DFT results

## (100) surface of Si0.5Ge0.5 in the 2×1 reconstruction with one Cl at each end of every dimer, etch step (*Si)2(*SiCl)GeCl + HCl(g) → (*Si)(*SiCl)GeCl2 + *SiH (HCl breaking the Ge-Si back bond), cleavage of the 2.41 Å bond of the Ge initially coordinated by Cl at 2.16 Å and Si at 2.40, 2.41 and 2.46 Å, cell area 1.22 nm²
r2SCAN+rVV10 results
remark: one random arrangement of the alloy
final-state length of the newly formed Ge–Cl bond: 2.16 Å
final-state length of the newly formed Si–H bond: 1.49 Å